First-principles data

| Compound | Case | Functional | Remark | Harmonic frequency [cm^-1] |
|---|---|---|---|---|
| α-cristobalite SiO2(101) with 4.9 single silanols per nm² | band of the antisymmetric Mo-Cl stretch of Cl bonded to Mo (the higher in wavenumber of 2 such; one mode per cell) at the reacting site before the step O-MoCl4* + AlEt3 → O-MoEtCl3* + AlEt2Cl (earlier: MoCl5 binds at O-H and loses Cl as HCl), 1.6 nm² cell | GGA-PBEsol | such values missed their lab check in r2SCAN+rVV10 | 435 |